[PBEsol] Mg₂AgF₅ in Cmcm: Hill-averaged shear modulus GH = 26.73 GPa, Hill-averaged Young's modulus = 71.48 GPa, Poisson's ratio (Voigt–Reuss–Hill average) = 0.337, speed of sound (longitudinal, polycrystalline) = 5.096 km s⁻¹, vt (polycrystal) = 2.527 km s⁻¹
[SevenNet-0 (machine-learned potential)] CrCo₈ in I4/mmm: Hill-averaged shear modulus GH = 57.14 GPa, Hill-averaged Young's modulus = 148.4 GPa, elastic constant C11 = 214.4 GPa, elastic constant C12 = 38.35 GPa, elastic constant C13 = 106.4 GPa, elastic constant C33 = 181.9 GPa
[EAM (force field)] Pd₈Ag₃ in C2/m: Hill-averaged shear modulus GH = 42.24 GPa, Hill-averaged Young's modulus = 117.0 GPa, Poisson's ratio (Voigt–Reuss–Hill average) = 0.385, speed of sound (longitudinal, polycrystalline) = 4.399 km s⁻¹, vt (polycrystal) = 1.903 km s⁻¹, elastic-constant Debye temperature TD = 258.3 K
[PET-OMat-S (machine-learned potential)] Y₃Sb₂Bi in P3̄m1: Hill-averaged shear modulus GH = 29.22 GPa, Hill-averaged Young's modulus = 74.42 GPa, elastic constant C11 = 91.54 GPa, elastic constant C12 = 30.20 GPa, elastic constant C13 = 42.42 GPa, elastic constant C33 = 79.07 GPa
[PET-OMat-S (machine-learned potential)] ordered ScTe₀.₅S₀.₅ in R3̄m: Hill-averaged shear modulus GH = 42.61 GPa, Hill-averaged Young's modulus = 108.3 GPa, elastic constant C11 = 128.3 GPa, elastic constant C12 = 45.94 GPa, elastic constant C13 = 56.40 GPa, elastic constant C33 = 136.4 GPa
[PET-OMat-S+D3(BJ) (machine-learned potential)] AgZnCdTlS₄ in Ama2: Hill-averaged shear modulus GH = 16.41 GPa, Hill-averaged Young's modulus = 44.98 GPa, ω_max(Γ) of the simulation cell = 303.4 1/cm, relative energy vs. I4̄ ordering = 11.38 meV/atom, Poisson's ratio (Voigt–Reuss–Hill average) = 0.371, speed of sound (longitudinal, polycrystalline) = 3.839 km s⁻¹
[CHGNet 0.3.0 (machine-learned potential)] BaCr₂O₅ in Pmmn: Hill-averaged shear modulus GH = 20.28 GPa, Hill-averaged Young's modulus = 53.65 GPa, Poisson's ratio (Voigt–Reuss–Hill average) = 0.323, speed of sound (longitudinal, polycrystalline) = 4.211 km s⁻¹, vt (polycrystal) = 2.154 km s⁻¹, elastic-constant Debye temperature TD = 289.6 K
[PET-OMat-S (machine-learned potential)] Mo3V in Cmcm: Hill-averaged shear modulus GH = 94.25 GPa, Hill-averaged Young's modulus = 249.4 GPa, Poisson's ratio (Voigt–Reuss–Hill average) = 0.323, speed of sound (longitudinal, polycrystalline) = 6.238 km s⁻¹, vt (polycrystal) = 3.189 km s⁻¹, elastic-constant Debye temperature TD = 429.6 K
[PBEsol] Cs₃SO₄F in I4/mcm: Hill-averaged shear modulus GH = 13.01 GPa, Hill-averaged Young's modulus = 33.74 GPa, elastic constant C11 = 38.71 GPa, elastic constant C12 = 19.51 GPa, elastic constant C13 = 21.10 GPa
[r²SCAN] BaFeMnP₂ in I4̄m2 (remark: doubtful: this method may have relaxed the cell to another structure than the given one): Hill-averaged shear modulus GH = 37.48 GPa, Hill-averaged Young's modulus = 92.49 GPa, ω_max(Γ) of the simulation cell = 326.6 1/cm
[PET-OMat-S (machine-learned potential)] Ag₂MnGeSe₄ in I4̄2m: Hill-averaged shear modulus GH = 15.90 GPa, Hill-averaged Young's modulus = 43.03 GPa, elastic constant C11 = 59.99 GPa, elastic constant C12 = 43.51 GPa, elastic constant C13 = 42.00 GPa, elastic constant C33 = 65.71 GPa
[PBEsol] MgSbF₅ in P1̄, keeping the MgAuF₅ lattice: Hill-averaged shear modulus GH = 13.62 GPa, Hill-averaged Young's modulus = 35.91 GPa, Poisson's ratio (Voigt–Reuss–Hill average) = 0.318, speed of sound (longitudinal, polycrystalline) = 3.514 km s⁻¹, vt (polycrystal) = 1.815 km s⁻¹, elastic-constant Debye temperature TD = 252.1 K